GGA-PBE run on ordered InSb0.75As0.25 (space group P-43m) finished: energy of mixing from InAs and InSb in the F-43m structure = 14.92 meV/atom
GGA-PBE run on In2SbAs (space group P-4m2) (remark: doubtful: it includes the strain energy of another functional's geometry) finished: energy of mixing from InAs and InSb in the F-43m structure = 21.07 meV/atom